Calculated properties

crystal  case  method  remark  result
Ti_4 cluster on the clean ZrN(100) surface  energetically preferred 3D or upright adsorption geometry  r2SCAN+rVV10  its magnetic state differs between methods  shortest Ti-Ti distance in the cluster 2.48 Å; shortest distance to a surface N atom 1.98 Å; Q_Bader of the cluster 0.17 e; total Hirshfeld spin moment of the cluster 4.7 μ_B; binding energy of the cluster to the surface, relative to the free cluster in the same frozen geometry (positive if bound) 7.64 eV
a 4-atom Ti cluster on bare TiC(100)  lowest heaped or upright form  r2SCAN+rVV10  -  shortest Ti-Ti distance in the cluster 2.54 Å; shortest distance to a surface C atom 2.10 Å; Q_Bader of the cluster 2.35 e; total Hirshfeld spin moment of the cluster 2.1 μ_B; binding energy of the cluster to the surface, relative to the free cluster in the same frozen geometry (positive if bound) 8.52 eV
supported Ti_4 cluster on bare α-Al2O3(0001)  most stable of the structures adsorbed flat  r2SCAN+rVV10  the flat form isn't level  shortest Ti-Ti distance in the cluster 2.44 Å; shortest distance to a surface O atom 2.10 Å; Q_Bader of the cluster 2.83 e; total Hirshfeld spin moment of the cluster 1.3 μ_B; binding energy of the cluster to the surface, relative to the free cluster in the same frozen geometry (positive if bound) 10.13 eV
a 6-atom Ti cluster on bare TiN(100)  lowest heaped or upright form  r2SCAN+rVV10  -  shortest Ti-Ti distance in the cluster 2.34 Å; shortest distance to a surface N atom 1.94 Å; Q_Bader of the cluster 1.88 e; total Hirshfeld spin moment of the cluster 1.5 μ_B; binding energy of the cluster to the surface, relative to the free cluster in the same frozen geometry (positive if bound) 13.49 eV
a 4-atom Ti cluster on α-cristobalite SiO2(101) with 4.9 F per nm²  lowest flat-lying form  r2SCAN+rVV10  may include a change of the surface itself; its magnetic state differs between methods; the flat form isn't level  shortest Ti-Ti distance in the cluster 2.33 Å; shortest distance to a surface O atom 2.03 Å; Q_Bader of the cluster 2.55 e; total Hirshfeld spin moment of the cluster 5.8 μ_B; binding energy of the cluster to the surface, relative to the free cluster in the same frozen geometry (positive if bound) 3.76 eV
Ti 4-mer on Si(111) with a complete CH3 termination of one CH3 on every top Si atom  energetically preferred 3D or upright adsorption geometry  r2SCAN+rVV10  -  shortest Ti-Ti distance in the cluster 2.46 Å; shortest distance to a surface H atom 2.15 Å; total Hirshfeld spin moment of the cluster 5.4 μ_B; binding energy of the cluster to the surface, relative to the free cluster in the same frozen geometry (positive if bound) 1.09 eV
Ti_4 cluster on monolayer WS2  most stable of the structures adsorbed flat  r2SCAN+rVV10  -  shortest Ti-Ti distance in the cluster 2.71 Å; shortest distance to a surface S atom 2.25 Å; Q_Bader of the cluster 3.49 e; total Hirshfeld spin moment of the cluster 3.2 μ_B; binding energy of the cluster to the surface, relative to the free cluster in the same frozen geometry (positive if bound) 7.18 eV
cluster of 3 titanium atoms on a bare (10-10)-oriented wurtzite ZnO substrate  lowest-energy structure found, surface reactions included  r2SCAN+rVV10  it reacts with the surface, and a lower structure may well be missing  shortest Ti-Ti distance in the cluster 2.62 Å; shortest distance to a surface O atom 1.80 Å; Q_Bader of the cluster 6.10 e; total Hirshfeld spin moment of the cluster 0.8 μ_B; binding energy of the cluster to the surface, relative to the free cluster in the same frozen geometry (positive if bound) 17.75 eV